Computed values

[a collision-limit estimate on ωB97M(2)//PBE0-D3(BJ) with Lindemann falloff] the gas-phase reaction NH2CH2CH2NH2 → 2 CH2NH2 (remark: not checked against measurements): log10 of the upper-bound rate coefficient in s⁻¹ (300 °C, 100 Pa N2 buffer gas) = -9.7
[a collision-limit estimate on CCSD(T)//PBE0-D3(BJ) with Lindemann falloff] gas-phase reaction WOCl4 → WOCl3 + Cl (remark: not checked against measurements): log10 of the upper-bound rate coefficient in s⁻¹ (300 °C, 100 Pa N2 buffer gas) = -7.8
[a collision-limit estimate on ωB97M-V//PBE0-D3(BJ) with Lindemann falloff] gas-phase reaction Zn(C2H5)Cl → Zn(C2H5) + Cl (remark: not checked against measurements): log10 of the upper-bound rate coefficient in s⁻¹ (300 °C, 100 Pa N2 buffer gas) = -24.4
[a collision-limit estimate on ωB97M(2)//PBE0-D3(BJ) with Lindemann falloff] gas-phase reaction CH3CHNC(CH3)NC(CH2)CH3 → CH3C(CH2)NCCH3 + CH3CHN (remark: not checked against measurements): log10 of the upper-bound rate coefficient in s⁻¹ (300 °C, 100 Pa N2 buffer gas) = -10.1
[a collision-limit estimate on ωB97M-V//PBE0-D3(BJ) with Lindemann falloff] gas-phase reaction Si2H6 → 2 SiH3 (remark: not checked against measurements): log10 of the upper-bound rate coefficient in s⁻¹ (300 °C, 100 Pa N2 buffer gas) = -11.8
[a collision-limit estimate on ωB97M(2)//PBE0-D3(BJ) with Lindemann falloff] gas-phase reaction CH2CO → CH2 + CO (remark: not checked against measurements; the products need a change of spin): log10 of the upper-bound rate coefficient in s⁻¹ (300 °C, 100 Pa N2 buffer gas) = -16.5
[a collision-limit estimate on r2SCAN-D4//PBE0-D3(BJ) with Lindemann falloff] gas-phase reaction Hdmpd → dmpd + H, Hdmpd: 2,4-dimethyl-1,3-pentadiene, dmpd: 2,4-dimethylpentadienyl (remark: not checked against measurements): log10 of the upper-bound rate coefficient in s⁻¹ (300 °C, 100 Pa N2 buffer gas) = -13.4
[a collision-limit estimate on ωB97M-V//PBE0-D3(BJ) with Lindemann falloff] gas-phase reaction Co(tmeda)Cl2 → Co(tmeda)Cl + Cl, tmeda: tetramethylethylenediamine (remark: not checked against measurements): log10 of the upper-bound rate coefficient in s⁻¹ (300 °C, 100 Pa N2 buffer gas) = -20.9
[a collision-limit estimate on PBE0-D3(BJ) with Lindemann falloff] gas-phase reaction Al(Me-amd)I2 → Al(Me-amd)I + I, Me-amd: N,N'-dimethylacetamidinate (remark: not checked against measurements): log10 of the upper-bound rate coefficient in s⁻¹ (300 °C, 100 Pa N2 buffer gas) = -15.1
[a collision-limit estimate on CCSD(T)//PBE0-D3(BJ) with Lindemann falloff] the gas-phase reaction Ir(acac)(cod) → Ir(cod) + acac, acac: acetylacetonate, cod: 1,5-cyclooctadiene (remark: not checked against measurements): log10 of the upper-bound rate coefficient in s⁻¹ (300 °C, 100 Pa N2 buffer gas) = -23.4
[a collision-limit estimate on CCSD(T)//PBE0-D3(BJ) with Lindemann falloff] gas-phase reaction CH3CH(CH3)NCHCHNH → CH3CHNCHCHNH + CH3 (remark: not checked against measurements): log10 of the upper-bound rate coefficient in s⁻¹ (300 °C, 100 Pa N2 buffer gas) = -8.4
[a collision-limit estimate on CCSD(T)//PBE0-D3(BJ) with Lindemann falloff] gas-phase reaction Al(CH3)3 → Al(CH3)2 + CH3 (remark: not checked against measurements): log10 of the upper-bound rate coefficient in s⁻¹ (300 °C, 100 Pa N2 buffer gas) = -13.7
[a collision-limit estimate on PBE0-D3(BJ) with Lindemann falloff] gas-phase reaction BH2OCH(CH2N(CH3)2)(CH3) → BH2OCHCH2N(CH3)2 + CH3 (remark: not checked against measurements): log10 of the upper-bound rate coefficient in s⁻¹ (300 °C, 100 Pa N2 buffer gas) = -11.0
[a collision-limit estimate on ωB97M(2)//PBE0-D3(BJ) with Lindemann falloff] gas-phase reaction CH3NHCN → CH3 + NHCN (remark: not checked against measurements): log10 of the upper-bound rate coefficient in s⁻¹ (300 °C, 100 Pa N2 buffer gas) = -12.5
[a collision-limit estimate on CCSD(T)//PBE0-D3(BJ) with Lindemann falloff] gas-phase reaction WO3 → WO2 + O (remark: not checked against measurements; the products need a change of spin): log10 of the upper-bound rate coefficient in s⁻¹ (300 °C, 100 Pa N2 buffer gas) = -38.8
[a collision-limit estimate on CCSD(T)//PBE0-D3(BJ) with Lindemann falloff] the gas-phase reaction AlCpI2 → AlCpI + I (remark: not checked against measurements): log10 of the upper-bound rate coefficient in s⁻¹ (300 °C, 100 Pa N2 buffer gas) = -11.6